First-principles data

Formula	Symmetry	System	Theory	Remark	Result
monoclinic hafnium oxide	-	Cᵢ center, charge +3, spin 1/2, about C1 symmetry, nucleus: O with 4 Hf at 2.10 to 2.29 Å, 2.44 Å from the atom with the most spin	r²SCAN on HSE06 geometries	this charge is never the stable one; in a test radical the isotropic part was over 25% off the all-electron value	isotropic ¹⁷O hyperfine constant A_iso -24.9 MHz; ¹⁷O axial hyperfine parameter b with A∥ = a + 2b -6.93 MHz
a-Si₃N₄ with 4.3 NH₂/nm² and 4.3 NH/nm²	-	reaction N-[C4H8O]* + Ru(EtCp)2 → N-Ru(EtCp)* + [C4H8O]EtCp* (Ru(EtCp)2 = bis(ethylcyclopentadienyl)ruthenium) at a full inhibitor layer of butanal (bound by butanal → C4H8O*; 0.9 per nm²), supercell area 1.16 nm², p_gas = 10 Pa	transition-state theory on optB88-vdW//r²SCAN+rVV10	not checked against measurements; a structure isn't fully relaxed; from a constrained structure, not a true saddle; its edge-sharing tetrahedra may be unusually reactive; one patch of a glass that a learned potential made; the slab has a lower form; with estimated vibrations	lg(k/s⁻¹) for the reaction starting from the adsorbed state, 250 °C -40.5
diamond cubic silicon	-	vacancy-assisted diffusion of substitutional Ga on Si sites, path: the lowest for long-range travel, charge 0	r2SCAN	-	migration barrier 1.34 eV
gas-phase reaction B(NMe2)2(OH) → B(NMe2)2 + OH	-	-	a collision-limit estimate on PBE0-D3(BJ)	not checked against measurements	log₁₀ of the upper-bound high-pressure-limit rate coefficient in s⁻¹ at 200 °C -44.2; log₁₀ of the upper-bound high-pressure-limit rate coefficient in s⁻¹ at 300 °C -33.3; log₁₀ of the upper-bound high-pressure-limit rate coefficient in s⁻¹ at 400 °C -25.6
InGaZnO₄ in the amorphous phase	-	Ga atom (bonded to 4 O; 3.33 Å from the defect) at interstitial H (charge -1; as H on metal; nearest metals Zn at 1.6 Å, Ga at 1.7 Å, Zn at 3.0 Å, Zn at 3.2 Å and Ga at 3.3 Å)	LAK on r²SCAN geometries	such values missed their lab check; a learned potential made the glass; usually not the lowest form at this charge	gallium-71 quadrupolar coupling C_Q 16.2 MHz
the reaction Mo(NH2)F2* → Mo(NH2)F* + F* on Mo/N-terminated β-Mo2N(001)	-	-	r²SCAN+rVV10//rev-vdW-DF2	the same calculation in rev-vdW-DF2 missed its lab check	barrier height from the adsorbed reactant to the transition state 0.56 eV
C₂H₆ on unpassivated, bare W(110)	-	adsorbed as the whole molecule, 0.88 per square nanometre	r²SCAN+rVV10	-	deformation energy of the substrate 0.01 eV; ΔE_def of the adsorbate 0.02 eV; E_int between the deformed adsorbate and surface -0.35 eV; change in nonlocal dispersion energy on adsorption -0.24 eV
interstitial Ca atom in organosilicate glass (SiCOH) with 25% CH₂ bridges	-	total cell charge +2, mean over cells of the lowest-energy site	r2SCAN	this method missed its lab check; the glass is a bond-switching model	NN distance around Ca 2.39 Å
a free-standing (001) film of 6 cation layers cut from antipolar orthorhombic (Pbca) Hf0.5Zr0.5O2	-	indexed on a 10.0 × 5.2 × 5.1 Å cell, Hf and Zr in alternate planes, with 2 H2O taken up on each face per 53 Å² cell	r²SCAN+rVV10	this method missed its lab check	surface energy per unit area (mean of both faces, relative to the crystal and free H2O at 0 K) 0.63 J/m^2; adsorption energy per H₂O relative to the bare film (negative if favorable) -2.458 eV
excess Na atom dissolved in porous OSG (SiCOH) at two methyl groups per three Si	-	Fermi level at the middle of the band gap	PBEsol on r²SCAN geometries	not checked against measurements; the glass is a bond-switching model	lowest-energy charge state 1 e
molybdenum disilicide (MoSi₂)	#139	unsupported 0.78-nm-thick nanosheet with (001) faces, made, slab of 6 atomic layers cleaved to leave Si 1.29 Å above the underlying Mo plane on each face, upper face carrying an ordered array of 9.7 Cl adatoms per nm²	RPBE on rescaled r²SCAN geometries	not checked against measurements; the adsorbed atoms are so close that they probably repel and overlap	chlorine adsorption energy ΔE_ads per adatom (referenced to ½ Cl₂, negative if favorable, without zero-point correction) -1.74 eV
alpha-gallium oxide	-	As_O center, charge state -1	r2SCAN	-	distance between As and its 2 nearest Ga neighbours 2.20 Å; k_stretch(As–Ga) for the 2 nearest Ga atoms 16.5 eV/Å²; distance from As to each of its 3rd to 4th closest Ga neighbors 2.26 Å; As–Ga bond-stretching force constant k (3rd–4th closest Ga atoms) 13.1 eV/Å²